clean ruthenium (0001) surface, reaction AlMe3 → C3H8Al* + H* (by C-H scission; AlMe3 = trimethylaluminium) at a full inhibitor layer of aniline (bound by aniline → C6H6N* + ½ H2; 1.9 per nm²), 1.57 nm² cell, gas at 10 Pa | transition-state theory on optB88-vdW//r²SCAN+rVV10 (remark: not checked against measurements; an unconfirmed saddle; assumes that the H is carried off; other bonds change too; with estimated vibrations) | log10 of the net rate per site in s⁻¹, ignoring competing reactions (150 °C) 4.5 | log10 of the net rate per site in s⁻¹, ignoring competing reactions (250 °C) 4.4 | log10 of the net rate per site in s⁻¹, ignoring competing reactions (350 °C) 4.4